Calculated properties

According to GGA-PBEsol, CrRh$_{4}$ in No. 87 (+0.5% [100] uniaxial strain) has a theoretical band gap of 0.00 eV.